Computed values

* tetragonal CuLi₄Si [P4/mmm]: AM05 formation energy 0.2 eV/atom
* Sn2PbGeSe2Te2 [Pm], -0.8% biaxial strain in the (001) plane: rVV10 calculated band gap 0.3 eV
* L12 Ni₃Pt, +1% biaxial strain in the (110) plane: r2SCAN density of states within about 0.2 eV of the Fermi level 1.152 states/eV per atom, mean Fermi velocity 3.027 10⁵ m/s, spin polarisation near the Fermi level -72.84 %, largest spin moment on one atom 0.896 μB, energy relative to the unstrained cell 1.984 meV/atom, mean in-plane stress, positive in tension 3.441 GPa
* BaLuPd2Ga2 [P-3m1]: HSE06 (remark: without LO-TO splitting) highest zone-center phonon 179 cm-1
* orthorhombic Zn₄HgSe₄Te [Imm2]: PET-OMAD-S+D3(BJ) (machine-learned potential) (remark: without LO-TO splitting) highest zone-center phonon 230 cm-1
* orthorhombic SnNi₄Lu [Cmmm]: PBEsol lowest optical phonon at the zone centre (negative if imaginary) 65.46 cm⁻¹
* cubic YLiK₂I₆ [Fm-3m]: WC (remark: without LO-TO splitting) highest zone-center phonon 247 cm-1
* stannite Cu2CdSiTe4 [I-42m]: HSE06 formation energy -0.3 eV/atom